Calculated properties

RPBE+D3 predicts that the (100) face of AlNaSi in P4/nmm (slab thickness = 6.1 Å) (remark: doubtful: it includes the strain energy of another functional's geometry) has a specific surface energy of 0.85 J m-2.
r2SCAN gives the (11-20) face of Y2CH2 in P-3m1 (slab thickness = 5.4 Å) (remark: doubtful: it includes the strain energy of another functional's geometry) a specific surface energy of 1.76 J m-2.